First-principles data

a free-standing (011) film of 8 cation layers cut from polar orthorhombic (Pca21) ZrO2 (polar axis c, 1×2 cell, with 1 × (O²⁻ added on the positive face and O²⁻ taken off on the negative face) per 76 Å² cell) was studied in r2SCAN on r2SCAN+rVV10 geometries (remark: not checked against measurements; the bare film is only metastable), where its energy change ΔE on adding charges to the faces of the bare film, per pair (negative if exothermic) equals -1.310 eV.